Crystal, Symmetry, Functional, Formation energy [eV/atom]
ZnCuCr4Se8, F-43m, LDA, -0.40
TiPdZnAl intermetallic, No. 216, GGA-PBEsol, -0.52